Formula; Space group; Theory; Remark; Formation energy per atom [eV/atom]
Ta3GeC; Cmcm; vdW-DF; doubtful: it includes the strain energy of another functional's geometry; -0.43
In3Bi2; P-3m1; SOGGA11; -; 0.01
NiPt₂Co; P4/mmm; MS0; doubtful: the cell isn't fully relaxed; -0.22
CdHg4Te5; I-4m2; PET-MAD-S 1.6 (machine-learned potential); -; -0.29